DFT results

The (010) surface of CaPtGa2 (Cmcm) (15.1 Å film) was studied in WC (remark: doubtful: it includes the strain energy of another functional's geometry), where its surface energy equals 1.0 J m⁻².
The (110) surface of Ru4FeGa5 (P4/mmm) (8.4 Å film) was studied in r²SCAN (remark: doubtful: it includes the strain energy of another functional's geometry), where its surface energy equals 1.6 J m⁻².
Within PBEsol, the (100) surface plane of MoCs$_2$OCl$_5$ (I4mm) (7.2 Å film) is found to have a surface energy of 0.1 J m⁻².
Within HSE06, the (110) surface plane of PdMoTi$_2$ (Fm$\bar{3}$m) (11.0 Å film) (remark: doubtful: it includes the strain energy of another functional's geometry) is found to have a surface energy of 2.4 J m⁻².
Within LDA, the (10$\bar{1}$0) surface plane of InTeS$_2$ (R$\bar{3}$m) (6.5 Å film) (remark: doubtful: it includes the strain energy of another functional's geometry) is found to have a surface energy of 0.6 J m⁻².
The (10-10) surface of Ta4Nb5 (P-3m1) (4.0 Å film) was studied in HISS (remark: doubtful: it includes the strain energy of another functional's geometry), where its surface energy equals 2.8 J m⁻².
The (110) surface of MgPtPdGe (F-43m) (6.6 Å film) was studied in PBEsol, where its surface energy equals 1.0 J m⁻².
Within r²SCAN, the (110) surface plane of Heusler SnPd$_2$Hf (Fm$\bar{3}$m) (11.5 Å film) is found to have a surface energy of 1.4 J m⁻².
The (110) surface plane of In$_2$Ag$_2$Au$_7$ (C2/m) (18.6 Å film) was studied in PBEsol, where its surface energy equals 1.0 J m⁻².
Within r2SCAN+rVV10+SOC, the (110) surface of CsAuC2 (P4/mmm) (10.0 Å film) is found to have a surface energy of 0.2 J m⁻².
Within PBEsol, the (11$\bar{2}$0) surface plane of Co$_2$NiGe$_2$ (P$\bar{6}$m2) (7.7 Å film) (remark: not the ground state) is found to have a surface energy of 1.6 J m⁻².
Within MACE-MPA-0 (machine-learned potential), the (010) surface plane of BiCuO$_2$ (C2/m) (3.6 Å film) is found to have a surface energy of 0.2 J m⁻².
Within HSE06, the (010) surface of Cs2SnHg2Te4 (C2/m) (9.4 Å film) is found to have a surface energy of 0.2 J m⁻².
The (001) surface of AgIn4 (I4/m) (9.8 Å film) was studied in HISS (remark: doubtful: it includes the strain energy of another functional's geometry), where its surface energy equals 0.3 J m⁻².
The (110) surface plane of Bi$_2$SnZn (I$\bar{4}$2d) (9.1 Å film) was studied in r2SCAN+SOC (remark: doubtful: it includes the strain energy of another functional's geometry), where its surface energy equals 0.4 J m⁻².
The (010) surface plane of FeMnB$_2$ (Amm2) (5.8 Å film) was studied in r2SCAN+rVV10, where its surface energy equals 3.6 J m⁻².
Within HSE06, the (110) surface of Ti2WCu (P4/mmm) (6.7 Å film) (remark: doubtful: it includes the strain energy of another functional's geometry) is found to have a surface energy of 2.4 J m⁻².
The (100) surface plane of Ir$_3$Se$_2$Te$_4$ (C2/m) (9.7 Å film) was studied in N12, where its surface energy equals 0.7 J m⁻².
Within optB88-vdW, the (100) surface plane of HgGeSe (P2$_1$/m) (15.7 Å film) (remark: doubtful: it includes the strain energy of another functional's geometry) is found to have a surface energy of 0.2 J m⁻².
Within LDA, the (101) surface plane of Ru$_4$WV$_5$ (P4/mmm) (11.7 Å film) (remark: doubtful: it includes the strain energy of another functional's geometry) is found to have a surface energy of 3.5 J m⁻².
The (100) surface plane of AgLuTe$_2$ (P$\bar{4}$2$_1$m) (10.3 Å film) was studied in r²SCAN, where its surface energy equals 0.5 J m⁻².
The (100) surface of CdSn4Te5 (I4/m) (19.7 Å film) was studied in HSE06 (remark: doubtful: it includes the strain energy of another functional's geometry), where its surface energy equals 0.2 J m⁻².
Within HSE06, the (11$\bar{2}$0) surface plane of BiTiSe$_2$ (P$\bar{6}$m2) (3.5 Å film) (remark: doubtful: it includes the strain energy of another functional's geometry) is found to have a surface energy of 0.5 J m⁻².
Within r²SCAN, the (100) surface plane of CuPdPtHf (I$\bar{4}$m2) (5.9 Å film) is found to have a surface energy of 2.2 J m⁻².
The (010) surface of Hf2NbVN4 (Cm) (4.7 Å film) was studied in r²SCAN, where its surface energy equals 2.8 J m⁻².
The (11-20) surface of CaHgBr2 (R-3m) (6.2 Å film) was studied in HSE12s+SOC (remark: doubtful: it includes the strain energy of another functional's geometry), where its surface energy equals 0.2 J m⁻².
The (101) surface of ZrRh5Al4 (P4/mmm) (8.7 Å film) was studied in PBEsol, where its surface energy equals 2.7 J m⁻².
Within HSE06, the (100) surface plane of NiPdCo (C2/m) (5.3 Å film) (remark: doubtful: it includes the strain energy of another functional's geometry) is found to have a surface energy of 1.3 J m⁻².
The (110) surface plane of Au$_2$RhSc$_3$ (P4/mmm) (9.3 Å film) was studied in r²SCAN, where its surface energy equals 1.3 J m⁻².
Within r²SCAN, the (110) surface plane of Zr$_3$HfN$_4$ (P4/mmm) (11.4 Å film) is found to have a surface energy of 1.6 J m⁻².
The (010) surface of Au2ZnAl2 (Pmmn) (4.3 Å film) was studied in HSE06 (remark: doubtful: it includes the strain energy of another functional's geometry), where its surface energy equals 0.9 J m⁻².
The (11$\bar{2}$0) surface plane of BeK$_2$Rb$_2$As$_2$ (R$\bar{3}$m) (8.5 Å film) was studied in r²SCAN, where its surface energy equals 0.3 J m⁻².